[r²SCAN on HSE06 geometries] monoclinic ZrO2 (space group #14), point defect Ni_Zr, charge +2, spin 1, about C1 symmetry, nucleus: Zr with 7 O at 2.03 to 2.38 Å, 2.38 Å from the atom with the most spin (remark: not checked against measurements; a lower, rearranged state exists): e²qQ/h (⁹¹Zr) = -49.3 MHz